DFT results

At the r2SCAN meta-GGA level, barium magnesium disilicate (P-42_1m) (calculated at 300 K) shows an a-axis lattice thermal conductivity of a single 100 nm grain of 2.7 W m⁻¹ K⁻¹, a lattice thermal conductivity along the b axis within a single 100 nm grain of 2.7 W m⁻¹ K⁻¹ and a single-grain lattice thermal conductivity κ_l (c axis, 100 nm grain) of 1.8 W m⁻¹ K⁻¹.

According to r²SCAN+U, Ni2P5O15 (P2/c) (at 300 K) (remark: metallic, and in good metals electrons carry most of the heat; the lattice part leaves out scattering by electrons, so may be too high) has an a-axis lattice thermal conductivity of a single 100 nm grain of 1.8 W m⁻¹ K⁻¹, a lattice thermal conductivity along the b axis within a single 100 nm grain of 1.2 W m⁻¹ K⁻¹ and a single-grain lattice thermal conductivity κ_l (c axis, 100 nm grain) of 1.7 W m⁻¹ K⁻¹.

At the r2SCAN meta-GGA level, CdZn2S3 (Cc) (at 600 K) shows an a-axis lattice thermal conductivity of a single 100 nm grain of 2.5 W m⁻¹ K⁻¹, a lattice thermal conductivity along the b axis within a single 100 nm grain of 2.2 W m⁻¹ K⁻¹ and a single-grain lattice thermal conductivity κ_l (c axis, 100 nm grain) of 2.4 W m⁻¹ K⁻¹.

According to r²SCAN+rVV10, MnSbSe4 (P2/m) (calculated at 300 K) (remark: metallic, and in good metals electrons carry most of the heat; the lattice part leaves out scattering by electrons, so may be too high) has an a-axis lattice thermal conductivity of a single 100 nm grain of 0.65 W m⁻¹ K⁻¹, a lattice thermal conductivity along the b axis within a single 100 nm grain of 6.8 W m⁻¹ K⁻¹ and a single-grain lattice thermal conductivity κ_l (c axis, 100 nm grain) of 5.5 W m⁻¹ K⁻¹.

At the r2SCAN meta-GGA level, the barium strontium oxide BaSr2O3 (P-3m1) (calculated at 300 K) shows an a-axis lattice thermal conductivity of a single 100 nm grain of 3.2 W m⁻¹ K⁻¹, a lattice thermal conductivity along the b axis within a single 100 nm grain of 3.2 W m⁻¹ K⁻¹ and a single-grain lattice thermal conductivity κ_l (c axis, 100 nm grain) of 2.6 W m⁻¹ K⁻¹.

At the r2SCAN meta-GGA level, LiCrSnS4 (Imma) (at 600 K) shows an a-axis lattice thermal conductivity of a single 100 nm grain of 3.3 W m⁻¹ K⁻¹, a lattice thermal conductivity along the b axis within a single 100 nm grain of 3.1 W m⁻¹ K⁻¹ and a single-grain lattice thermal conductivity κ_l (c axis, 100 nm grain) of 2.7 W m⁻¹ K⁻¹.

According to r²SCAN+rVV10, Rb3AsSe4 (Pnma) (calculated at 300 K) has an a-axis lattice thermal conductivity of a single 100 nm grain of 0.31 W m⁻¹ K⁻¹, a lattice thermal conductivity along the b axis within a single 100 nm grain of 0.39 W m⁻¹ K⁻¹ and a single-grain lattice thermal conductivity κ_l (c axis, 100 nm grain) of 0.29 W m⁻¹ K⁻¹.

At the r²SCAN+U+rVV10 level, V3As2O9 (P4bm) (at 600 K) shows an a-axis lattice thermal conductivity of a single 100 nm grain of 3.2 W m⁻¹ K⁻¹, a lattice thermal conductivity along the b axis within a single 100 nm grain of 3.2 W m⁻¹ K⁻¹ and a single-grain lattice thermal conductivity κ_l (c axis, 100 nm grain) of 1.9 W m⁻¹ K⁻¹.

At the r²SCAN+U level, La2CoAlO6 (R-3) (at 300 K) shows an a-axis lattice thermal conductivity of a single 100 nm grain of 4.3 W m⁻¹ K⁻¹, a lattice thermal conductivity along the b axis within a single 100 nm grain of 4.3 W m⁻¹ K⁻¹ and a single-grain lattice thermal conductivity κ_l (c axis, 100 nm grain) of 5.7 W m⁻¹ K⁻¹.

According to r²SCAN+U, the cobalt rhodium oxide Co5RhO8 (R-3m) (calculated at 600 K) has an a-axis lattice thermal conductivity of a single 100 nm grain of 13 W m⁻¹ K⁻¹, a lattice thermal conductivity along the b axis within a single 100 nm grain of 13 W m⁻¹ K⁻¹ and a single-grain lattice thermal conductivity κ_l (c axis, 100 nm grain) of 15 W m⁻¹ K⁻¹.

At the r²SCAN+U level, inverse spinel copper ferrite (Imma) (calculated at 600 K) shows an a-axis lattice thermal conductivity of a single 100 nm grain of 5.6 W m⁻¹ K⁻¹, a lattice thermal conductivity along the b axis within a single 100 nm grain of 6.3 W m⁻¹ K⁻¹ and a single-grain lattice thermal conductivity κ_l (c axis, 100 nm grain) of 3.3 W m⁻¹ K⁻¹.

According to r²SCAN+rVV10, the cesium gadolinium sulfide CsGdS2 (R-3m) (calculated at 600 K) has an a-axis lattice thermal conductivity of a single 100 nm grain of 1.6 W m⁻¹ K⁻¹, a lattice thermal conductivity along the b axis within a single 100 nm grain of 1.6 W m⁻¹ K⁻¹ and a single-grain lattice thermal conductivity κ_l (c axis, 100 nm grain) of 0.96 W m⁻¹ K⁻¹.

According to r²SCAN+rVV10, BaMgS2 (Pmmn) (at 300 K) has an a-axis lattice thermal conductivity of a single 100 nm grain of 2.4 W m⁻¹ K⁻¹, a lattice thermal conductivity along the b axis within a single 100 nm grain of 3.6 W m⁻¹ K⁻¹ and a single-grain lattice thermal conductivity κ_l (c axis, 100 nm grain) of 1.3 W m⁻¹ K⁻¹.

According to r2SCAN meta-GGA, the calcium tin nitride Ca9Sn3N2 (P-3m1) (calculated at 600 K) (remark: metallic, and in good metals electrons carry most of the heat; the lattice part leaves out scattering by electrons, so may be too high) has an a-axis lattice thermal conductivity of a single 100 nm grain of 1.4 W m⁻¹ K⁻¹, a lattice thermal conductivity along the b axis within a single 100 nm grain of 1.4 W m⁻¹ K⁻¹ and a single-grain lattice thermal conductivity κ_l (c axis, 100 nm grain) of 1.2 W m⁻¹ K⁻¹.

At the r2SCAN meta-GGA level, the strontium aluminum sulfide SrAl4S7 (Pmn2_1) (calculated at 300 K) shows an a-axis lattice thermal conductivity of a single 100 nm grain of 0.63 W m⁻¹ K⁻¹, a lattice thermal conductivity along the b axis within a single 100 nm grain of 1.1 W m⁻¹ K⁻¹ and a single-grain lattice thermal conductivity κ_l (c axis, 100 nm grain) of 1.2 W m⁻¹ K⁻¹.

According to r2SCAN meta-GGA, PdSb2O6 (P4_2/mnm) (calculated at 600 K) has an a-axis lattice thermal conductivity of a single 100 nm grain of 7.9 W m⁻¹ K⁻¹, a lattice thermal conductivity along the b axis within a single 100 nm grain of 7.9 W m⁻¹ K⁻¹ and a single-grain lattice thermal conductivity κ_l (c axis, 100 nm grain) of 8.2 W m⁻¹ K⁻¹.

According to r²SCAN+rVV10, BaTb2S4 (Pnma) (at 600 K) has an a-axis lattice thermal conductivity of a single 100 nm grain of 0.97 W m⁻¹ K⁻¹, a lattice thermal conductivity along the b axis within a single 100 nm grain of 2.0 W m⁻¹ K⁻¹ and a single-grain lattice thermal conductivity κ_l (c axis, 100 nm grain) of 1.1 W m⁻¹ K⁻¹.

At the r²SCAN+U level, LaCr3(BO3)4 (R32) (at 300 K) shows an a-axis lattice thermal conductivity of a single 100 nm grain of 6.4 W m⁻¹ K⁻¹, a lattice thermal conductivity along the b axis within a single 100 nm grain of 6.4 W m⁻¹ K⁻¹ and a single-grain lattice thermal conductivity κ_l (c axis, 100 nm grain) of 5.8 W m⁻¹ K⁻¹.

According to r2SCAN meta-GGA, the calcium zinc hafnium sulfide Ca2ZnHfS5 (Cmc2_1) (calculated at 300 K) has an a-axis lattice thermal conductivity of a single 100 nm grain of 2.3 W m⁻¹ K⁻¹, a lattice thermal conductivity along the b axis within a single 100 nm grain of 0.76 W m⁻¹ K⁻¹ and a single-grain lattice thermal conductivity κ_l (c axis, 100 nm grain) of 0.66 W m⁻¹ K⁻¹.

At the r²SCAN+U level, Cs2VF4 (I4/mmm) (at 300 K) shows an a-axis lattice thermal conductivity of a single 100 nm grain of 2.1 W m⁻¹ K⁻¹, a lattice thermal conductivity along the b axis within a single 100 nm grain of 2.1 W m⁻¹ K⁻¹ and a single-grain lattice thermal conductivity κ_l (c axis, 100 nm grain) of 0.71 W m⁻¹ K⁻¹.

According to r2SCAN meta-GGA, UO3 (P212121) (at 300 K) has an a-axis lattice thermal conductivity of a single 100 nm grain of 2.9 W m⁻¹ K⁻¹, a lattice thermal conductivity along the b axis within a single 100 nm grain of 3.1 W m⁻¹ K⁻¹ and a single-grain lattice thermal conductivity κ_l (c axis, 100 nm grain) of 2.2 W m⁻¹ K⁻¹.

At the r²SCAN+U level, the iron oxide Fe5O8 (C2/m) (calculated at 600 K) shows an a-axis lattice thermal conductivity of a single 100 nm grain of 2.2 W m⁻¹ K⁻¹, a lattice thermal conductivity along the b axis within a single 100 nm grain of 3.1 W m⁻¹ K⁻¹ and a single-grain lattice thermal conductivity κ_l (c axis, 100 nm grain) of 3.2 W m⁻¹ K⁻¹.

According to r2SCAN meta-GGA, MgAlO(PO4) (P21/c) (at 600 K) has an a-axis lattice thermal conductivity of a single 100 nm grain of 3.3 W m⁻¹ K⁻¹, a lattice thermal conductivity along the b axis within a single 100 nm grain of 3.2 W m⁻¹ K⁻¹ and a single-grain lattice thermal conductivity κ_l (c axis, 100 nm grain) of 3.1 W m⁻¹ K⁻¹.

At the r2SCAN meta-GGA level, ilmenite sodium antimonate (R-3) (calculated at 300 K) shows an a-axis lattice thermal conductivity of a single 100 nm grain of 7.6 W m⁻¹ K⁻¹, a lattice thermal conductivity along the b axis within a single 100 nm grain of 7.6 W m⁻¹ K⁻¹ and a single-grain lattice thermal conductivity κ_l (c axis, 100 nm grain) of 2.1 W m⁻¹ K⁻¹.

According to r2SCAN meta-GGA, Ba2CaB2S6 (C2/m) (calculated at 300 K) has an a-axis lattice thermal conductivity of a single 100 nm grain of 1.1 W m⁻¹ K⁻¹, a lattice thermal conductivity along the b axis within a single 100 nm grain of 1.1 W m⁻¹ K⁻¹ and a single-grain lattice thermal conductivity κ_l (c axis, 100 nm grain) of 0.83 W m⁻¹ K⁻¹.

According to r²SCAN+rVV10, the sodium gadolinium selenide NaGdSe2 (R-3m) (calculated at 300 K) has an a-axis lattice thermal conductivity of a single 100 nm grain of 3.9 W m⁻¹ K⁻¹, a lattice thermal conductivity along the b axis within a single 100 nm grain of 3.9 W m⁻¹ K⁻¹ and a single-grain lattice thermal conductivity κ_l (c axis, 100 nm grain) of 1.2 W m⁻¹ K⁻¹.

At the r2SCAN meta-GGA level, KAgZrSeS2 (P2_1/m) (calculated at 300 K) shows an a-axis lattice thermal conductivity of a single 100 nm grain of 0.49 W m⁻¹ K⁻¹, a lattice thermal conductivity along the b axis within a single 100 nm grain of 1.4 W m⁻¹ K⁻¹ and a single-grain lattice thermal conductivity κ_l (c axis, 100 nm grain) of 0.60 W m⁻¹ K⁻¹.

According to r²SCAN+U, iron(II) oxide (C2/c) (calculated at 300 K) has an a-axis lattice thermal conductivity of a single 100 nm grain of 6.8 W m⁻¹ K⁻¹, a lattice thermal conductivity along the b axis within a single 100 nm grain of 8.1 W m⁻¹ K⁻¹ and a single-grain lattice thermal conductivity κ_l (c axis, 100 nm grain) of 5.6 W m⁻¹ K⁻¹.

At the r2SCAN meta-GGA level, ZnAl4O7 (C2/c) (at 300 K) shows an a-axis lattice thermal conductivity of a single 100 nm grain of 2.7 W m⁻¹ K⁻¹, a lattice thermal conductivity along the b axis within a single 100 nm grain of 2.3 W m⁻¹ K⁻¹ and a single-grain lattice thermal conductivity κ_l (c axis, 100 nm grain) of 4.0 W m⁻¹ K⁻¹.

According to r2SCAN meta-GGA, Na2Cu2TeO6 (C2/m) (calculated at 600 K) has an a-axis lattice thermal conductivity of a single 100 nm grain of 2.5 W m⁻¹ K⁻¹, a lattice thermal conductivity along the b axis within a single 100 nm grain of 4.3 W m⁻¹ K⁻¹ and a single-grain lattice thermal conductivity κ_l (c axis, 100 nm grain) of 1.6 W m⁻¹ K⁻¹.

At the r2SCAN meta-GGA level, Er2SiO4Se (Pbcm) (at 300 K) shows an a-axis lattice thermal conductivity of a single 100 nm grain of 1.8 W m⁻¹ K⁻¹, a lattice thermal conductivity along the b axis within a single 100 nm grain of 2.9 W m⁻¹ K⁻¹ and a single-grain lattice thermal conductivity κ_l (c axis, 100 nm grain) of 1.8 W m⁻¹ K⁻¹.

According to r2SCAN meta-GGA, Na2Er2B2TeO10 (P21/c) (at 300 K) has an a-axis lattice thermal conductivity of a single 100 nm grain of 2.0 W m⁻¹ K⁻¹, a lattice thermal conductivity along the b axis within a single 100 nm grain of 2.4 W m⁻¹ K⁻¹ and a single-grain lattice thermal conductivity κ_l (c axis, 100 nm grain) of 3.2 W m⁻¹ K⁻¹.